Simulation summary

At the PBE+D3(BJ) level, Ga₃AlS₆ (Cm) (remark: doubtful) shows an orientationally averaged effective hole mass (harmonic average) of 1.118 mₑ.

At the r2SCAN level, Sc₄InN₅ (R-3m) (+3% biaxial strain parallel to (0001), zero out-of-plane strain) shows an orientationally averaged effective hole mass (harmonic average) of 0.619 mₑ, an elastic strain energy of 30.75 meV per atom and a half-trace of the in-plane stress tensor (compression negative) of 13.76 GPa.

At the r2SCAN level, SnSiO₄ (C2) (at 2 GPa) (remark: doubtful) shows an orientationally averaged effective hole mass (harmonic average) of 5.414 mₑ.

At the r2SCAN level, NaPb₂O₆I (Fm-3m) (remark: doubtful) shows an orientationally averaged effective hole mass (harmonic average) of 1.944 mₑ.

At the r2SCAN level, Sc₂InGaSiO₈ (Cm) (remark: doubtful) shows an orientationally averaged effective hole mass (harmonic average) of 3.083 mₑ.

At the PBEsol level, Al2TaNbO8 (P2) shows an orientationally averaged effective hole mass (harmonic average) of 1.548 mₑ.

At the GLLB-SC level, In₂GaYN₄ (Pm) (at 1.5 GPa) (remark: doubtful) shows an orientationally averaged effective hole mass (harmonic average) of 0.429 mₑ.

At the r2SCAN level, PbHg₂Zn₂S₅ (Imm2) (at the lattice parameters of CdHg₂Zn₂S₅) shows an orientationally averaged effective hole mass (harmonic average) of 7.809 mₑ.

According to PBEsol+D3, Ga4TeSe2S (P3m1) has an orientationally averaged effective hole mass (harmonic average) of 0.224 mₑ.

According to LDA, LaYSc2O6 (R32) has an orientationally averaged effective hole mass (harmonic average) of 0.798 mₑ.

At the LDA level, SnSi₇Ge₈ (Cm) (-1.2% (100) biaxial strain) (remark: doubtful: the gap is so narrow that the bands may be inverted) shows an orientationally averaged effective hole mass (harmonic average) of 0.131 mₑ.

According to r2SCAN, WO₃ (Cmcm) (+2.4% strain applied along the [001] axis) (remark: doubtful) has an orientationally averaged effective hole mass (harmonic average) of 1.641 mₑ.

According to PBEsol, gamma-Zn₃P₂O₈ (-1% strain applied along the [010] axis) has an orientationally averaged effective hole mass (harmonic average) of 1.998 mₑ, an elastic strain energy of 0.336 meV per atom and an applied uniaxial stress (σ > 0 for tension) of -0.604 GPa.

According to PBE, RbLiTa₂O₆ (Pmm2) (+2% strain applied along the [100] axis) (remark: doubtful) has an orientationally averaged effective hole mass (harmonic average) of 1.777 mₑ.

At the PBE+D3(BJ) level, MoSSe (Cm) (+1.5% (100) biaxial strain) shows an orientationally averaged effective hole mass (harmonic average) of 0.759 mₑ, an elastic strain energy of 5.965 meV per atom and a half-trace of the in-plane stress tensor (compression negative) of 3.537 GPa.

According to LAK, In₅PAs₃Sb (Cm) has an orientationally averaged effective hole mass (harmonic average) of 0.095 mₑ.

According to PBEsol, K₃TeF (Pm-3m) (+2.4% biaxial strain parallel to (001), zero out-of-plane strain) has an orientationally averaged effective hole mass (harmonic average) of 0.668 mₑ, an elastic strain energy of 4.799 meV per atom and a half-trace of the in-plane stress tensor (compression negative) of 1.181 GPa.

According to AM05, Sn₂InNbO₆ (Amm2) has an orientationally averaged effective hole mass (harmonic average) of 0.648 mₑ.

According to AM05, matlockite (PbFCl) (P4/nmm) (at 6 GPa) has an orientationally averaged effective hole mass (harmonic average) of 0.830 mₑ.

At the LDA level, H4SnN2F2 (C2/m) (+0.75% shear strain between [001] and [010]) (remark: doubtful) shows an orientationally averaged effective hole mass (harmonic average) of 0.964 mₑ.

At the GFN1-xTB (tight binding) level, W₃MoS₇Se (P3m1) (-1.5% strain applied along the [1-100] axis) shows an orientationally averaged effective hole mass (harmonic average) of 0.786 mₑ, an elastic strain energy of 2.284 meV per atom and an applied uniaxial stress (σ > 0 for tension) of -2.849 GPa.

According to r2SCAN, HfWO₅ (C2) (remark: doubtful) has an orientationally averaged effective hole mass (harmonic average) of 3.187 mₑ.

At the LDA level, LaBiAl2O6 (P4/mmm) (remark: doubtful) shows an orientationally averaged effective hole mass (harmonic average) of 1.174 mₑ.

At the r2SCAN level, BaTiO2S (P4/mmm) (on the lattice of PbTiO2S) shows an orientationally averaged effective hole mass (harmonic average) of 0.514 mₑ.